Simulation summary

## individual molybdenum atom adsorbed on the (110) surface of copper under an equibiaxial compressive strain of 3%
transition-state theory on r2SCAN+rVV10 results
remark: not checked against measurements; the adatom is metastable, as it's lower once it enters or rearranges the surface; the adatom is partly embedded, or the surface buckles under it; the prefactor is assumed, and may be tenfold off
kex per path, adatom ↔ surface atom (T = 25 °C): 6.1e+09 s⁻¹
kex per path, adatom ↔ surface atom (T = 100 °C): 2.5e+10 s⁻¹
kex per path, adatom ↔ surface atom (T = 250 °C): 1.3e+11 s⁻¹
kex per path, adatom ↔ surface atom (T = 400 °C): 3.3e+11 s⁻¹

## a single W adatom on Ta(110) with Al in a quarter of its top layer
transition-state theory on PBEsol with r2SCAN+rVV10's prefactor results
remark: not checked against measurements; the added element's arrangement is assumed; the prefactor is assumed, and may be tenfold off
kex per path, adatom ↔ surface atom (T = 25 °C): 1.2e-12 s⁻¹
kex per path, adatom ↔ surface atom (T = 100 °C): 1e-07 s⁻¹
kex per path, adatom ↔ surface atom (T = 250 °C): 0.042 s⁻¹
kex per path, adatom ↔ surface atom (T = 400 °C): 54 s⁻¹